First-principles data

| Crystal | Case | Method | Remark | Relative contribution of the named vibration to the band [%] |
|---|---|---|---|---|
| β-Si3N4(0001) with 6.0 NH2 and 6.0 NH per nm² | band of the rock of NH2 bonded to Si (one mode per cell) at the reacting site before the step N-HfCl3* + N2H4 → N-HfCl2(NHNH2)* + HCl (earlier: HfCl4 binds at N-H and loses Cl as HCl), 1.5 nm² cell | r²SCAN+rVV10 | less sure, as it couples to atoms that were held | 60 |
| hydroxylated (0001) surface of α-Al2O3 at a bridging OH coverage of 15.3 nm⁻² | band of the bend of OH bonded to two Al (mixed with the rock of CH3 bonded to Si; the lower in wavenumber of 2 such; 2 modes per cell) at the reacting site before the step O-H* + O-SiMe2(NMe2)* → (O)2SiMe2* + HNMe2 (earlier: SiMe2(NMe2)2 binds at O-H and loses NMe2 as HNMe2), computational cell 1.4 nm² in area | r²SCAN+rVV10 | - | 57 |
| clean Si(001)-2×1 | band of the scissor of GeH2 bonded to C and Si (mixed with the rock of CH3 bonded to Ge; one mode per cell) at the reacting site after the step GeH3CH3(g) → GeH2CH3* + H* (at the two atoms of one dimer (bare Si and bare Si)), 2.4 nm² cell | r²SCAN+rVV10 | the product may have lower forms | 50 |
| OH-terminated α-cristobalite SiO2(101) with 4.9 single Si-OH groups per nm² | band of the Hf-O stretch of O bonded to Hf and Ti (mixed with the Hf-O stretch of OH bonded to Hf; one mode per cell) at the reacting site after the step Hf-O-H* + Ti(OMe)4 → Hf-O-Ti(OMe)3* + MeOH (earlier: HfCl4 binds at O-H and loses Cl as HCl, then H2O replaces the grafted group's Cl with OH, releasing HCl (three times)), computational cell 1.6 nm² in area | r²SCAN+rVV10 | the product may have lower forms; less sure, as it couples to atoms that were held | 54 |